DFT results

| crystal | symmetry | functional | minimum vertical gap E_g,dir in qsGW [eV] |
|---|---|---|---|
| ordered TlBr0.25Cl0.75 | Im-3m | QSGW | 4.06 |
| SrCO3 | R3m | QSGW | 9.63 |